Simulation summary

- Ba$_{6}$Bi$_{2}$PN (space group P2$_{1}$/c, #14): r2SCAN+rVV10 shifted to the HSE06 gap refractive index along c* at a wavelength of 589 nm 3.79, a-axis refractive index at 589 nm 3.87, b-axis refractive index at 589 nm 4.00
- Cu$_{15}$ZnAl$_{4}$ (space group P4/mmm, #123): r²SCAN compression modulus 151 GPa